Crystal	Space group	Theory	Result
Sn3BiAs4	Cmmm	r²SCAN+rVV10	E_f -0.05 eV per atom
TiVCr	Imma, no. 74	r²SCAN	L* (CIELAB colour) 84; CIELAB red-green coordinate a* 2; CIELAB yellow-blue coordinate b* 3; metric chroma C*ab 3
FeSeO4	Pnma	r²SCAN+U	CBM effective mass 0.52 m_0
Cs2LiVCl6	P-3m1, no. 164	r²SCAN+U+rVV10	EFG Vzz (Cs) 3.31 ×10²¹ V/m²; cesium electric field gradient (EFG) asymmetry parameter 0.29; magnitude of the Cs quadrupole coupling constant 0.275 MHz; highest nuclear quadrupole resonance frequency of cesium 0.058 MHz; EFG Vzz (Li) 0.039 ×10²¹ V/m²; lithium electric field gradient (EFG) asymmetry parameter 0.00
CaMg2In	Pmmn, no. 59	r²SCAN	elastic constant C44 20.7 GPa; elastic constant C55 32.3 GPa; elastic constant C66 28.9 GPa
Y3NiZn2	Pnma	r²SCAN	mean Y Bader volume 18.4 Å³; mean Ni Bader volume 22.1 Å³; mean Zn Bader volume 28.2 Å³
Rb7Fe2O8	P21/c	r²SCAN+U	magnetization M 0.41 μB per atom
C8H8BrClO	P21/c	r²SCAN+rVV10	CBM effective mass 2.70 m_0
LaPt2In7	I4/mmm, no. 139	r²SCAN	density of states at the Fermi energy 0.31 per eV per atom
AgIn8Ga2	Immm	r²SCAN	unscreened plasma energy of the conduction electrons 7.62 eV; minimum unscreened plasma energy over polarizations 7.48 eV; lowest volume plasmon energy Ep 11.33 eV; localised surface plasmon Q factor (−ε1/ε2) for 633 nm light 2.3; fraction of incident sunlight absorbed by an opaque specimen 11 %; visible transmittance T_vis at a film thickness of 10 nm 14 %
Zr3Pd3Bi4	I-43d, no. 220	r²SCAN	Pugh's ductility index (B/G) 2.58; speed of sound (longitudinal) 3.95 km s⁻¹; speed of sound (transverse waves) 2.00 km s⁻¹; average sound velocity 2.24 km s⁻¹; Debye temperature θD 237 K; glass limit of κ_lat 0.56 W/(m K)
NiAs-type NiBi	-	r²SCAN	L* (CIELAB colour) 78; CIELAB red-green coordinate a* 5; CIELAB yellow-blue coordinate b* -1; metric chroma C*ab 5
C21H15BrO	P-1	r²SCAN+rVV10	first-neighbor distance r(C–H) 1.08 Å; nearest-neighbour spacing d(C–C) 1.34 Å; first-neighbor distance r(C–O) 1.36 Å; first-neighbor distance r(C–Br) 1.90 Å
LaRhSi	P21/c, no. 14	r²SCAN	first-neighbor distance r(Rh–Si) 2.34 Å; first-neighbor distance r(La–Rh) 2.87 Å
Ti5SnSi2	I4/mcm	r²SCAN	electron occupation of the 3d subshell per titanium atom 3.0; titanium 3d band centre (filled states only, Fermi level at zero) -1.40 eV; electron occupation of the 5s subshell per tin atom 1.3; tin 5s band centre (filled states only, Fermi level at zero) -8.14 eV; electron occupation of the 5p subshell per tin atom 3.3; tin 5p band centre (filled states only, Fermi level at zero) -2.74 eV
BaDyFe2O5	Pmma, no. 51	r²SCAN	mean-field transition temperature TMF without 4f moments 596 K; paramagnetic Curie temperature θp with 4f moments omitted -512 K